Simulation summary

compound; symmetry; case; method; remark; result; experiment
PtAuIn2Ge2; #166; -; DFT (LDA); -; density of electronic states g(E) within roughly 0.2 eV on either side of the Fermi level 0.396 states/eV per atom; -
W3Mo5N8; #8; ε_biax = +2% in the (001) plane; DFT-PBE; -; "density of electronic states g(E) within roughly 0.4 eV on either side of the Fermi level 0.378 states/eV per atom; strain-induced change in total energy 12.02 meV/atom; average in-plane stress (tensile positive) 9.089 GPa"; -
FeWSn2; #4; ε_biax = +0.8% in the (010) plane; DFT-PBE; -; "density of electronic states g(E) within roughly 0.2 eV on either side of the Fermi level 0.768 states/eV per atom; spin polarization near E_F -46.89 %; highest spin magnetic moment among all atomic sites 2.184 μB; strain-induced change in total energy 1.378 meV/atom; average in-plane stress (tensile positive) 1.528 GPa"; -
KLaTi2O6; P4/mmm; on the lattice of KLaHf2O6; DFT-PBEsol; doubtful; hole effective mass (harmonic mean over directions) 1.540 m_0; -
V6Fe16Si7; #225; -; DFT-PBE; -; net spin moment 0.5 Bohr magnetons per atom; -
Zr2TiC3; #139; -; DFT-PBE; -; average volume per atom 12 Å³ per atom; -
AgCuO; #67; +2% uniaxial deformation along [001]; DFT-PBEsol; doubtful; "unit-cell edge length b 7.478 Å; cell length c 3.996 Å"; -
ZrPtSi; Pnma; +0.75% shear strain between [100] and [001]; DFT-PBE; -; "strain-induced change in total energy 0.288 meV/atom; tangential stress 0.766 GPa"; -
cupric chloride; #225; -; PBE+D3(BJ); -; formation enthalpy -0.1 eV/atom; CuCl2 (C2/m): formation enthalpy = -220.1 kJ/mol, or -0.7604 eV/atom (298 K)
indium sesquioxide; #164; -; WC; -; calculated smallest valence-to-conduction band gap at the same k-point 0.696 eV; In2O3 (Ia-3): optical gap = 3.75 eV (direct, undoped)
GaAl2N3; P3m1; +1% biaxial strain in the (0001) plane, other dimensions held; PET-MAD-S 1.6 (machine-learned potential); -; "strain-induced change in total energy 3.204 meV/atom; average in-plane stress (tensile positive) 4.682 GPa"; -
WNbGe2Si2; #38; -; DFT-PBE; -; calculated band gap E_g 0.0 eV; -
O3-sodium chromium oxide; -; -3% uniaxial deformation along [1-100]; DFT-PBEsol; not the ground state; "highest spin magnetic moment among all atomic sites 2.817 μB; strain-induced change in total energy 7.929 meV/atom; uniaxial stress (tension positive) -8.140 GPa"; -
silicon dioxide; #179; uniaxial [0001] strain of +1.5%, laterally clamped; DFT-PBE; -; "strain-induced change in total energy 1.953 meV/atom; uniaxial stress (tension positive) 2.265 GPa"; -
Ge2ZrSnO6; P4/mmm; -; DFT-PBE; -; lowest zone-center optical phonon frequency (negative if imaginary) -254.5 cm^-1; -
tungsten monophosphide; #194; at 10 gigapascals; PET-OMat-S (machine-learned potential); -; H − H(WC-type) 98.69 meV/atom; -
gallium(III) antimonide-I; -; -; DFT-PBEsol; -; average volume per atom 29 Å³ per atom; -
Hf3SSe5; -; 2D form; DFT-PBE; -; electron affinity (EA) 5.0 eV; -
Sn4S5Se3; #156; -; PET-OMat-S+D3(BJ) (machine-learned potential); -; "modulus of rigidity (Hill average) 21.20 GPa; polycrystalline Young's modulus (Hill) 52.98 GPa; C11 112.7 GPa; C12 31.40 GPa; C13 13.72 GPa; C33 33.64 GPa"; -
Ta2AsP; #187; P-6m2 ordered phase, 25% dissimilar pairs; DFT-r2SCAN; -; density of electronic states g(E) within roughly 0.4 eV on either side of the Fermi level 0.166 states/eV per atom; -
PtCuAl; #156; -; DFT-PBE; -; "density of electronic states g(E) within roughly 0.2 eV on either side of the Fermi level 0.451 states/eV per atom; Fermi velocity averaged over the Fermi surface 6.788 10⁵ m/s"; -
hexagonal-diamond germanium; #194; -; B3LYP; doubtful: the step to a band edge, which was taken from another method's bands, may not hold here; calculated band gap E_g 0.0 eV; -
Co2PdNi; #65; -; EAM (force field); -; "modulus of rigidity (Hill average) 58.67 GPa; polycrystalline Young's modulus (Hill) 157.6 GPa; Poisson's ratio ν_H in the Hill approximation 0.343; polycrystalline longitudinal sound velocity 5.053 km/s; polycrystalline shear wave velocity 2.470 km/s; elastic-constant Debye temperature T_D 358.7 K"; -
Ta3W2Pt5; #123; -; PBE+rVV10L; -; calculated band gap E_g 0.0 eV; -
TaS2; -; sheet, +1.2% biaxial strain in its plane; DFT-PBE; without LO-TO splitting; highest phonon wavenumber at q = 0 (without LO–TO splitting) 385 cm^-1; -
CuAu-type InGaP2; -; ε_biax = -2% in the (001) plane; DFT (LDA); -; calculated band gap E_g 1.0 eV; unstrained InGaP2 (phase not stated): band gap = 1.8 eV
Pb2ZrTiO6; P4mm; -3% biaxial strain in the (100) plane; DFT-PBEsol; without LO-TO splitting; highest phonon wavenumber at q = 0 (without LO–TO splitting) 794 cm^-1; -
W10GeSi5; #42; -; DFT-PBEsol; -; "unit-cell parameter a 4.939 Å; unit-cell edge length b 13.60 Å; cell length c 13.65 Å; mass density 14.86 g/cm^3; average nearest-neighbor distance 2.509 Å; shortest Si–X distance (X in the first shell) 2.470 Å"; -
HfZrRuN3; #164; with the lattice vectors of HfZrNbN3; DFT-PBE; -; calculated band gap E_g 0.0 eV; -
SnSb2Te4; #166; -; DFT (LDA); doubtful: the gap is so narrow that the bands may be crossed or inverted; calculated smallest valence-to-conduction band gap at the same k-point 0.061 eV; -
Li7Ag2N3; #166; -; MACE-MPA-0+D3(BJ) (machine-learned potential); -; "modulus of rigidity (Hill average) 39.88 GPa; polycrystalline Young's modulus (Hill) 100.9 GPa; C11 133.5 GPa; C12 39.66 GPa; C13 18.24 GPa; C33 234.9 GPa"; -
PtPdSi2; Pmn21; +1.12% shear strain between [001] and [100]; DFT-PBEsol; -; "density of electronic states g(E) within roughly 0.2 eV on either side of the Fermi level 0.230 states/eV per atom; strain-induced change in total energy 0.530 meV/atom; tangential stress 1.019 GPa"; -